{"formula": "ZnLaSi (11-20) surface", "sg": "No. 194", "case": "8.3-Å-thick slab", "xc": "BLYP", "remark": "doubtful: it includes the strain energy of another functional's geometry", "surface energy [J/m2]": 1.03}
{"formula": "Na6AsBi (11-20) surface", "sg": "No. 187", "case": "10.5-Å-thick slab", "xc": "r2SCAN", "surface energy [J/m2]": 0.37}